First-principles data

r2SCAN+rVV10 gives AlEt3 adsorbed on amorphous Al2O3 with 7.2 F per nm² (coverage 0.90 per nm², intact) (remark: partly dissociated, with a bond stretched by over 18%; one small patch, and a learned potential made the glass; the surface is metastable, as it has a lower form; a bond of the surface opens) a Q_Bader(adsorbate), net of 0.14 e and a vacuum-level change caused by the adsorbate of -0.83 eV. DFT-r2SCAN predicts that a Zn atom (bonded to 5 O; 2.48 Å from the defect) at interstitial H (charge +1; as a hydroxyl; nearest metals Zn at 2.5 Å, Zn at 2.6 Å, In at 2.7 Å, Zn at 2.9 Å and Zn at 3.0 Å) in a-InGaZnO4 model prepared by cooling at 3 K/ps (remark: such values missed their lab check; a learned potential made the glass) has a ⁶⁷Zn quadrupole coupling constant (C_Q) of -13.0 MHz and an EFG tensor asymmetry of 0.60. B2GP-PLYP-D3(BJ)//ωB97X-D3(BJ) gives the gas-phase dissociative electron attachment e⁻ + VCl3(NMe2) → VCl3 + NMe2⁻ (remark: not checked against measurements; spin-contaminated) a thermochemical reaction threshold ΔE(0 K) of 1.82 eV. DFT-r2SCAN gives the F(O)-N(i) associate in monoclinic hafnium(IV) oxide in P21/c (charge 0, at a 3-fold site of O, C1 symmetry, atom: the defect's F, with 3 Hf and 6 O as neighbours) an on-site force constant along the stiffest axis (all other atoms fixed) of 15.9 eV/Å², an intermediate principal value of the onsite force-constant tensor Φ_ii (all other atoms clamped) of 11.1 eV/Å² and an on-site force constant along the softest direction (all other atoms fixed) of 5.55 eV/Å². DD-PBE0 on HSE06 geometries gives B on Si's site next to N on O's site in alpha-quartz SiO2 in P3221 (charge +1, spin 1/2, about C1 symmetry, nucleus: O with 1 N at 1.33 Å and 1 Si at 1.75 Å, 1.33 Å from the atom with the most spin) a ¹⁷O hyperfine coupling (A_xx + A_yy + A_zz)/3 of -46.0 MHz, a uniaxial hyperfine constant b of the oxygen-17 nucleus (A∥ = a + 2b) of -47.6 MHz, a ¹⁷O quadrupolar coupling constant C_Q of -13.2 MHz and a spin density integrated over the atom's Voronoi cell of 0.248 electrons. ωB97X-D3(BJ) predicts that the gas-phase RhCl(PF3) + H2O → RhH(OH)Cl(PF3) oxidative addition transition state (triplet path) has an absolute value of the imaginary frequency of 980 cm^-1, a Hirshfeld fragment charge (first reactant) of 0.13 e and a net spin population (α − β) on the first reactant moiety of 1.82. harmonic transition-state theory on RPBE//rev-vdW-DF2 predicts that the reaction Rh(acac)3* → Rh(acac)2* + acac* on Si-terminated MnP-type RhSi(011) (axes b < a < c) precovered with 2.5 N(CH3)2 per nm² (1.58 nm² cell, acac: acetylacetonate) (remark: a lower path may have been missed; any barrier to entering the layer is left out; may be too fast, as any rise to the separated fragments isn't counted) has a log10 of the unblocked reaction probability per gas-surface encounter at 300 °C (no blocking by the layer) of -42.7. DFT-HSE06 predicts that the O-site N dopant in amorphous InGaZnO (In/Ga/Zn = 10/1/1) (at an O site originally bonded to In at 2.08 Å, Zn at 2.09 Å, In at 2.11 Å, In at 2.52 Å) (remark: a learned potential made the glass; not checked against measurements, and a related check on crystals missed; the RPA puts such levels lower in energy; one site in one model; may include the glass's own relaxation) has an E_c − ε(+/−) of 0.40 eV.